Computed values

Si3Sb4 (P63/m) | DFT (PBE) | volume 32.9 Å³ per atom